{"compound": "CsK2PuI6", "space_group": "R3, rhombohedral", "method": "r2SCAN+rVV10", "distance to the next valence band of its spin [eV]": 0.18, "distance to the valence top of the other spin [eV]": 1.03}
{"compound": "CoSbF5", "space_group": "C2/c, monoclinic", "method": "r2SCAN+U", "magnetic moment [μB per atom]": 0.00}
{"compound": "Li3SrOsN3", "space_group": "R-3, rhombohedral", "method": "r2SCAN shifted to the HSE06 gap", "refractive index at 589 nm (across c)": 2.73, "refractive index at 589 nm (along c)": 2.75}
{"compound": "MnAu4Zn7", "space_group": "P-1, triclinic", "method": "r2SCAN meta-GGA", "electrons per atom (filled shells, Mn 3d)": 5.7, "band centre from the Fermi level (filled shells, Mn 3d) [eV]": -3.21, "electrons per atom (filled shells, Au 5d)": 9.8, "band centre from the Fermi level (filled shells, Au 5d) [eV]": -5.21, "electrons per atom (filled shells, Zn 3d)": 10, "band centre from the Fermi level (filled shells, Zn 3d) [eV]": -7.80}
{"compound": "Y2MgNi2", "space_group": "Immm, orthorhombic", "method": "r2SCAN meta-GGA", "permittivity at 633 nm (ε1)": -3.7, "permittivity at 633 nm (ε2)": 18}
{"compound": "Y2NbRh5Ga2", "space_group": "P4/mbm, tetragonal", "method": "r2SCAN meta-GGA", "field gradient Vzz (Ga) [×10²¹ V/m²]": -2.53, "field gradient's asymmetry (Ga)": 0.70, "quadrupole coupling size (Ga) [MHz]": 10.5, "highest NQR line (Ga) [MHz]": 5.65}
{"compound": "Rb2PoCl4", "space_group": "I4/mmm, tetragonal", "method": "HSE06 hybrid DFT", "calculated band gap [eV]": 2.90}
{"compound": "CaAs2", "space_group": "Pnma, orthorhombic", "method": "r2SCAN meta-GGA", "elastic constant (C11) [GPa]": 74.1, "elastic constant (C12) [GPa]": 32.9, "elastic constant (C13) [GPa]": 20.8, "elastic constant (C22) [GPa]": 107, "elastic constant (C23) [GPa]": 33.7, "elastic constant (C33) [GPa]": 98.0}
{"compound": "NbO2 (niobium dioxide)", "space_group": "I41/amd, tetragonal", "method": "r2SCAN meta-GGA", "interband ε2 (0.5 eV)": 4.7, "interband ε2 (0.75 eV)": 1.6, "interband ε2 (1 eV)": 0.86, "interband ε2 (1.25 eV)": 0.79, "interband ε2 (1.5 eV)": 1.9, "interband ε2 (2 eV)": 5.0}
{"compound": "Sr2IrPt3Sn4", "space_group": "P-4m2, tetragonal", "method": "r2SCAN meta-GGA", "resistivity times mean free path along worst axis [×10⁻¹⁶ Ω m²]": 79.3}
{"compound": "Ba2Pd2Al3", "space_group": "C2/m, monoclinic", "method": "r2SCAN meta-GGA", "volume [Å³ per atom]": 24.4}
{"compound": "C10H22N4O8", "space_group": "P1, triclinic", "method": "r2SCAN+rVV10", "electron mass (along a) [m_e]": 1.2}
{"compound": "RbK2GdCr2O8", "space_group": "C2", "method": "r2SCAN+U", "nearest neighbours (Cr–O) [Å]": 1.63, "nearest neighbours (Gd–O) [Å]": 2.24, "nearest neighbours (K–O) [Å]": 2.62, "nearest neighbours (Rb–O) [Å]": 3.02}
{"compound": "Sc2Cu2Sb", "space_group": "P4/mbm, tetragonal", "method": "r2SCAN meta-GGA", "states at the Fermi level [per eV per atom]": 0.34}
{"compound": "C15H16O5", "space_group": "P-1, triclinic", "method": "r2SCAN+rVV10", "energy above hull [meV/atom]": 198, "cohesive energy [eV/atom]": 4.95, "density [g/cm³]": 1.45}
{"compound": "Sr7Mn4O13", "space_group": "P21/c, monoclinic", "method": "r2SCAN+U", "mean Bader charge (Sr) [e]": 1.59, "mean Bader charge (Mn) [e]": 1.63, "mean Bader charge (O) [e]": -1.36}
{"compound": "Ta2Co3Ni2", "space_group": "C2/m, monoclinic", "method": "r2SCAN meta-GGA", "site moments (Ta) [μB]": -0.17, "site moments (Ni) [μB]": 0.04}
{"compound": "V4Cr3Pt", "space_group": "P4/mmm, tetragonal", "method": "r2SCAN meta-GGA", "plasma frequency [eV]": 3.17, "rms Fermi velocity [×10⁵ m/s]": 2.84, "resistivity times mean free path [×10⁻¹⁶ Ω m²]": 16.5, "lowest plasma frequency [eV]": 3.12, "highest plasma frequency [eV]": 3.28, "resistivity times mean free path along best axis [×10⁻¹⁶ Ω m²]": 15.6}
{"compound": "Sc2S3 (scandium(III) sulfide)", "space_group": "C2/m, monoclinic", "method": "r2SCAN meta-GGA", "electrons per atom (filled shells, Sc 3d)": 1.6, "electrons per atom (filled shells, S 3p)": 4.8, "band centre from the valence band top (filled shells, S 3p) [eV]": -2.22}
{"compound": "TaCoNi4", "space_group": "F-43m, cubic", "method": "r2SCAN meta-GGA", "sizes of spin moments (with spin-orbit coupling, Ta) [μB]": 0.17, "sizes of spin moments (with spin-orbit coupling, Co) [μB]": 1.78, "sizes of spin moments (with spin-orbit coupling, Ni) [μB]": 0.21, "net spin moment (with spin-orbit coupling) [μB per formula unit]": 2.15}
{"compound": "paraelectric potassium dihydrogen phosphate", "method": "r2SCAN meta-GGA", "formation energy [eV per atom]": -1.95, "experiment": "formation enthalpy = -1568.3 kJ/mol (298 K)"}
{"compound": "MnScWO6", "space_group": "P42nm", "method": "r2SCAN+U shifted to the HSE06 gap", "refractive index at 589 nm (across c)": 2.29, "refractive index at 589 nm (along c)": 2.48}
{"compound": "PbNb2O6 (lead metaniobate)", "space_group": "R3, rhombohedral", "method": "r2SCAN shifted to the HSE06 gap", "onset of direct absorption at 1 per μm [eV]": 4.44, "calculated onset above band gap [eV]": 0.36, "onset of direct absorption at 10 per μm [eV]": 4.90, "direct absorption at 589 nm [per μm]": 0.00, "efficiency of an ideal solar cell 0.5 μm thick by direct absorption [%]": 0.0}
{"compound": "Sr5(BO3)3Cl", "space_group": "C2221", "method": "r2SCAN shifted to the HSE06 gap", "onset of direct absorption at 1 per μm [eV]": 6.60, "calculated onset above band gap [eV]": 0.94, "onset of direct absorption at 10 per μm [eV]": 7.68, "direct absorption at 589 nm [per μm]": 0.00, "efficiency of an ideal solar cell 0.5 μm thick by direct absorption [%]": 0.0}